At the PET-OMat-S (machine-learned potential) level, FeCo<sub>3</sub>Ni<sub>3</sub>Ge in P4mm shows a bulk modulus B<sub>0</sub> of 154 GPa.
According to MACE-MPA-0 (machine-learned potential), Nb<sub>2</sub>TaRe in P2/m has a bulk modulus B<sub>0</sub> of 254 GPa.
According to GGA-PBE, CaLaBi<sub>2</sub>O<sub>6</sub> in Fm-3m has a bulk modulus B<sub>0</sub> of 112 GPa.
According to MACE-MPA-0 (machine-learned potential), ordered Sn<sub>0.25</sub>Si<sub>0.75</sub> in R-3m (on the lattice of GeSi3) has a bulk modulus B<sub>0</sub> of 118 GPa.
According to revPBE+D3(BJ), B<sub>3</sub>As<sub>2</sub>Sb in Imm2 (on the lattice of B3P2Sb) has a bulk modulus B<sub>0</sub> of 203 GPa.
At the SevenNet-0 (machine-learned potential) level, NbW in Cmmm shows a bulk modulus B<sub>0</sub> of 248 GPa.
At the DFT-LDA level, zinc-blende AlAs in F-43m shows a bulk modulus B<sub>0</sub> of 75 GPa. As measured, it has a bulk modulus of 77 GPa (zincblende).
At the GGA-PBEsol level, ordered Sn<sub>0.25</sub>Ge<sub>0.5</sub>Si<sub>0.25</sub>O<sub>2</sub> in C2/m shows a bulk modulus B<sub>0</sub> of 229 GPa.
At the r²SCAN+rVV10+SOC level, WTe<sub>2</sub> in Pa-3 shows a bulk modulus B<sub>0</sub> of 109 GPa.
At the rev-vdW-DF2 level, TiSSe in P-3m1 (on the lattice of HfSSe) shows a bulk modulus B<sub>0</sub> of 14 GPa.
At the PET-OMat-S (machine-learned potential) level, Y<sub>2</sub>Sc<sub>4</sub>AlN<sub>7</sub> in R3m shows a bulk modulus B<sub>0</sub> of 183 GPa.
According to PET-MAD-S 1.6 (machine-learned potential), V<sub>6</sub>AlSiC<sub>4</sub> in P-6m2 has a bulk modulus B<sub>0</sub> of 196 GPa.